DFT results

amorphous InGaZnO4 cooled from the melt at 270 K/ps, O atom (bonded to 2 In and 1 Ga; 3.72 Å from the defect) at an O vacancy holding one H (charge +1; as H on metal; the missing O was bonded to 1 In, 1 Ga and 1 Zn; nearest metals Ga at 2.0 Å, In at 2.1 Å, Zn at 2.7 Å, In at 3.1 Å and Ga at 3.4 Å) by r²SCAN (remark: not checked against measurements; a learned potential made the glass; without the cell's charged background, about 0.2 eV higher per unit of positive charge; with the core hole its sign may differ) => ΔEB(O 1s, initial state) with respect to the pristine-film O average -0.10 eV, initial-state contribution to the O 1s binding energy shift, referenced to the same atom with no defect present 0.09 eV
a free-standing (001) film of 3 cation layers cut from polar orthorhombic (Pca21) HfO2, polar axis c, with 1 × (F⁻ added on the positive face and O replaced by F on the negative face) per 26 Å² cell by one-shot HSE06 on r2SCAN+rVV10 orbitals and geometries (remark: not checked against measurements; the k-mesh can miss a band edge) => IP of the P+ surface 6.89 eV, ionization energy of the negative polar surface 8.26 eV, χ (P⁺ surface) 2.01 eV, electron affinity (negative polarization face) 3.38 eV, calculated electronic band gap (counting any surface states) 4.88 eV
tetragonal HfSiO4 (I4_1/amd), O vacancy (V_O), charge -3, spin 1/2, about Cs symmetry, nucleus: Hf with 8 O at 2.09 to 2.38 Å, 5.79 Å from the atom with the most spin by r2SCAN on HSE06 geometries (remark: hardly checked against measurements for such a metal; the state is in doubt; the orbital term is left out, and may be large; the isotropic part lacks core polarization) => Hf-177 isotropic HFCC -7.47 MHz, ¹⁷⁷Hf dipolar HFC A_dip (A∥ = A_iso + 2A_dip) -0.41 MHz
cubic W (Im-3m), vacancy-trapped sulfur, vacancies in thermal equilibrium, S2 partial pressure of 1 bar, neglecting compound formation by r²SCAN (remark: not checked against measurements) => log10 of the equilibrium concentration of dissolved S in atoms per host atom at 100 °C -31.7, log10 of the equilibrium concentration of dissolved S in atoms per host atom at 400 °C -19.2, log10 of the equilibrium concentration of dissolved S in atoms per host atom at 800 °C -13.3
Si, W in an interstitial position (W_i), ground-state structure at each charge state q by HSE => ε(+/0) − Ev 0.36 eV, pressure coefficient of the (+1/0) charge transition level with respect to the valence band edge -15 meV/GPa, d(EC − ET)/dp, +1/0 level -3 meV/GPa [experiment: Si (Fd-3m): defect level above the valence band = 0.4 eV (for W, donor, probably interstitial)]
β-Si3N4, Si vacancy (V_Si), charge 0, spin 1, about Cs symmetry, nucleus: Si with 4 N at 1.70 to 1.74 Å, 1.7 Å from the atom with the most spin, mean of 2 alike by PBEsol on HSE06 geometries (remark: the isotropic part lacks core polarization) => isotropic hyperfine interaction with the ²⁹Si nucleus 10.7 MHz, axial spin-dipolar term b of the ²⁹Si A-tensor (A∥ = a_iso + 2b) -0.53 MHz
interstitially incorporated Mo in amorphous TiO2, charge state q = +4, electron chemical potential at midgap, average over the cells' most stable sites by r2SCAN+rVV10 on r2SCAN geometries (remark: not checked against measurements; a learned potential made the glass; charge or spin leaves the guest in some cells) => formation energy with μ_Mo = E(bulk Mo) -3.99 eV, solution energy referenced to the isolated Mo atom -9.98 eV
zinc-blende GaAs (F-43m), Ga on As's site, charge +1, spin 3/2, about Td symmetry, nucleus: As with 4 Ga at 2.45 to 2.46 Å, 6.94 Å from the atom with the most spin, mean of 12 alike by HSE (remark: the ground state is unsure; the isotropic part lacks core polarization; in a test radical the isotropic part was over 25% off the all-electron value) => principal HFCC A(⁷⁵As), smallest in magnitude 0.55 MHz, intermediate-magnitude principal value of the ⁷⁵As hyperfine tensor -0.99 MHz, arsenic-75 hyperfine tensor eigenvalue with the largest absolute value -1.25 MHz